First-principles data

crystal & space group & theory & maximum ρλ over the transport axes [×10⁻¹⁶ Ω m²] \\
\hline
PdPtAg2 & P6_3/mmc & r²SCAN & 18.3 \\
YNi2Zn & P6_3/mmc & r²SCAN & 14.8 \\